r2SCAN + T-matrix and Boltzmann transport gives Al on C's site in 4H-SiC (space group P63mc) (4H polytype, hexagonal (h) C site, charge +1, 2 unpaired electrons, no free-carrier scattering, 1e20 defects/cm³, averaged over directions) (remark: this method missed its lab check on dopants that give free carriers; the defect's scattering is probably a little low; leaves out scattering by the defect's spin or reorientation) a phonon thermal conductivity at room temperature with defect-induced force-constant changes but no mass difference of 168 W/m-K.
r2SCAN + T-matrix and Boltzmann transport gives Zr on Ga's site in wurtzite GaN (space group P63mc) (charge +1, no free-carrier scattering, averaged over directions) (remark: this method missed its lab check on dopants that give free carriers; the defect's scattering is probably a little low) a lattice heat conductivity for 1 × 10¹⁷ defects per cubic centimetre at room temperature of 240 W/m-K, a phononic thermal conductivity at room temperature with 1 × 10¹⁸ defects per cubic centimeter of 239 W/m-K, a lattice thermal conductivity (LTC) with 1 × 10^19 defects/cm^3 at room temperature of 223 W/m-K, a κL at room temperature with 1 × 10²⁰ defects/cm³ of 153 W/m-K and a kL (300 K, defect conc. 1e21 cm⁻³) of 58.6 W/m-K.
r2SCAN + T-matrix and Boltzmann transport predicts that a titanium atom occupying a gallium lattice site in monoclinic gallium oxide (octahedral Ga site, +1 charge state, free-carrier scattering neglected, defect concentration 1×10²⁰ cm⁻³, directionally averaged) (remark: this method missed its lab check on dopants that give free carriers; the defect's scattering is probably a little low; the change in the bonds probably reaches beyond the atoms calculated) has a LTC at room temperature with a 20 nm boundary MFP of 5.89 W/m-K, a LTC at room temperature with a 100 nm boundary MFP of 9.69 W/m-K and a LTC at room temperature with a 1000 nm boundary MFP of 14.8 W/m-K.
HSE06 (partly with r2SCAN force constants) + T-matrix and Boltzmann transport gives a boron atom occupying a gallium lattice site in indium gallium zinc oxide (space group R3m, no. 160) (ordered approximant, charge state q = +2, with B off-centering, 1 x 10^20 defects per cm³, electron–phonon scattering not included) (remark: the same calculation in r2SCAN missed its lab check on dopants that give free carriers; the defect's scattering is probably a little low; the real, disordered material conducts heat much less well) a lattice thermal conductivity perpendicular to the c axis at room temperature of 17.0 W/m-K and a lattice contribution to the thermal conductivity in the c direction at room temperature of 14.1 W/m-K.
HSE06 (partly with r2SCAN force constants) + T-matrix and Boltzmann transport gives a tantalum atom occupying a boron lattice site in c-boron nitride (1×10^20 uncharged defects per cm³, each with 2 unpaired electrons) (remark: the same calculation in r2SCAN missed its lab check; leaves out scattering by the defect's spin or reorientation; the force constants are rough) a lattice thermal conductivity at room temperature with defect scattering from the mass difference only of 334 W/m-K and a phonon thermal conductivity at room temperature with defect-induced force-constant changes but no mass difference of 321 W/m-K.
r2SCAN + T-matrix and Boltzmann transport gives a phosphorus atom occupying an oxygen lattice site in alpha-alumina (space group R-3c, no. 167) (defects of charge -1 at 1×10²⁰ cm⁻³, no scattering by free electrons or holes, mean over crystal directions) (remark: this method missed its lab check on dopants that give free carriers) a lattice thermal conductivity at room temperature with defect scattering from the mass difference only of 38.4 W/m-K.
HSE06 (partly with r2SCAN force constants) + T-matrix and Boltzmann transport predicts that a tin atom occupying a gallium lattice site in zinc-blende gallium arsenide (q = +1, defect density 1×10²⁰ cm⁻³, without phonon-carrier scattering) (remark: the same calculation in r2SCAN missed its lab check on dopants that give free carriers) has a lattice thermal conductivity at room temperature with defect scattering from the mass difference only of 38.3 W/m-K.
HSE06 (partly with r2SCAN force constants) + T-matrix and Boltzmann transport predicts that O on C's site in C (space group Fd-3m) (charge +1, 1 unpaired electron, no free-carrier scattering) (remark: the same calculation in r2SCAN missed its lab check on dopants that give free carriers; leaves out scattering by the defect's spin or reorientation; from a small supercell, whose images affect the defect strongly) has a lattice heat conductivity for 1 × 10¹⁷ defects per cubic centimetre at room temperature of 2610 W/m-K, a phononic thermal conductivity at room temperature with 1 × 10¹⁸ defects per cubic centimeter of 2520 W/m-K, a lattice thermal conductivity (LTC) with 1 × 10^19 defects/cm^3 at room temperature of 1980 W/m-K, a κL at room temperature with 1 × 10²⁰ defects/cm³ of 1000 W/m-K and a kL (300 K, defect conc. 1e21 cm⁻³) of 415 W/m-K.
HSE06 (partly with r2SCAN force constants) + T-matrix and Boltzmann transport gives a germanium atom occupying a magnesium lattice site in periclase (magnesium oxide) (zero net charge) (remark: the same calculation in r2SCAN missed its lab check) a lattice heat conductivity for 1 × 10¹⁷ defects per cubic centimetre at room temperature of 54.8 W/m-K, a phononic thermal conductivity at room temperature with 1 × 10¹⁸ defects per cubic centimeter of 54.6 W/m-K, a lattice thermal conductivity (LTC) with 1 × 10^19 defects/cm^3 at room temperature of 52.8 W/m-K, a κL at room temperature with 1 × 10²⁰ defects/cm³ of 42.0 W/m-K and a kL (300 K, defect conc. 1e21 cm⁻³) of 20.9 W/m-K.
HSE06 (partly with r2SCAN force constants) + T-matrix and Boltzmann transport predicts that a carbon atom occupying an aluminum lattice site in wurtzite aluminum nitride (space group P6₃mc, no. 186) (neutral, off-center C, 1 unpaired electron, defect concentration 1×10²⁰ cm⁻³) (remark: the same calculation in r2SCAN missed its lab check; leaves out scattering by the defect's spin or reorientation) has a lattice thermal conductivity perpendicular to the c axis at room temperature of 199 W/m-K and a lattice contribution to the thermal conductivity in the c direction at room temperature of 187 W/m-K.
PBEsol (partly with r2SCAN force constants) + T-matrix and Boltzmann transport gives a hafnium atom occupying an indium lattice site in zinc-blende indium phosphide (q = +1, defect density 1×10²⁰ cm⁻³, without phonon-carrier scattering) (remark: the same calculation in r2SCAN missed its lab check on dopants that give free carriers) a lattice thermal conductivity at room temperature with defect scattering from the mass difference only of 29.7 W/m-K.
r2SCAN + T-matrix and Boltzmann transport gives a substitutional tantalum atom in diamond cubic silicon (defect conc. 1E20/cm3, q = -1, 2 unpaired e⁻, excl. free-carrier scattering) (remark: this method missed its lab check on dopants that give free carriers; leaves out scattering by the defect's spin or reorientation) a LTC at room temperature with a 20 nm boundary MFP of 12.4 W/m-K, a LTC at room temperature with a 100 nm boundary MFP of 22.3 W/m-K and a LTC at room temperature with a 1000 nm boundary MFP of 31.2 W/m-K.
HSE06 (partly with r2SCAN force constants) + T-matrix and Boltzmann transport gives an aluminum atom occupying a boron lattice site in cubic boron arsenide (with 1 × 10²⁰ cm⁻³ of charge-neutral defects) (remark: the same calculation in r2SCAN missed its lab check) a LTC at room temperature with a 20 nm boundary MFP of 19.4 W/m-K, a LTC at room temperature with a 100 nm boundary MFP of 54.3 W/m-K and a LTC at room temperature with a 1000 nm boundary MFP of 118 W/m-K.
HSE06 (partly with r2SCAN force constants) + T-matrix and Boltzmann transport gives C on Hf's site in monoclinic HfO2 (space group P21/c) (charge -4, C relaxed off the site, like an interstitial beside a vacancy, no free-carrier scattering, 1e20 defects/cm³, averaged over directions) (remark: the same calculation in r2SCAN missed its lab check on dopants that give free carriers; the host's anharmonic force constants fit less well than usual) a lattice thermal conductivity at room temperature with defect scattering from the mass difference only of 12.2 W/m-K.
r2SCAN + T-matrix and Boltzmann transport gives a zinc atom occupying a silicon lattice site in β-silicon nitride (defects of charge -2 at 1×10²⁰ cm⁻³, no scattering by free electrons or holes, mean over crystal directions) (remark: this method missed its lab check on dopants that give free carriers; may not be converged in the phonon mesh; this method makes the pure crystal's conductivity far too high) a lattice thermal conductivity at room temperature with defect scattering from the mass difference only of 134 W/m-K.